## Mo2Se3Te (P3m1), -0.5% uniaxial deformation along [11-20]
PBE+D3(BJ) results
E(ε) − E(0): 0.268 meV atom⁻¹
uniaxial stress (tension positive): -0.830 GPa

## Sr2ZrSnO6 (strontium zirconium tin oxide) (I4/m), +1.5% (001) biaxial strain, out-of-plane dimension fixed
PBEsol results
E(ε) − E(0): 5.810 meV atom⁻¹
average in-plane stress (tensile positive): 4.808 GPa